Simulation summary

DFT (r2SCAN) predicts that triclinic Na6Si2O7 (P1) has a cohesive energy of 4.73 eV/atom.
DFT (r2SCAN) predicts that rhombohedral Al8Ag9Ca2 (R-3m) has a cohesive energy of 3.28 eV/atom and a states at Fermi level of 0.35 per eV per atom.
r2SCAN+rVV10 predicts that monoclinic VCrS4 (P2/m) has a cohesive energy of 4.40 eV/atom.
r2SCAN+rVV10 predicts that rhombohedral CdAg2BaSb2 (R-3m) has a cohesive energy of 2.94 eV/atom and a states at Fermi level of 0.457 per eV per atom.
DFT (r2SCAN) predicts that hexagonal Ca2Ba (P63/mmc) has a cohesive energy of 2.01 eV/atom.
DFT (r2SCAN) predicts that tetragonal NiCoMn2 (P4/mmm) has a cohesive energy of 4.21 eV/atom and a states at Fermi level of 0.34 per eV per atom.
DFT (r2SCAN) gives orthorhombic AlZnPSe (Pmc21) a cohesive energy of 3.49 eV/atom.
DFT (r2SCAN) gives Na2RuNbO6 (R-3) a cohesive energy of 5.24 eV/atom.
DFT (r2SCAN) predicts that cubic Al3LiP2S2 (F-43m) has a cohesive energy of 4.09 eV/atom.
r2SCAN+rVV10 gives triclinic Bi8B27O36F9 (P1) (spin-unpolarized) a cohesive energy of 6.11 eV/atom.
DFT (r2SCAN) gives TiMn3N (P4/nmm) a cohesive energy of 4.55 eV/atom.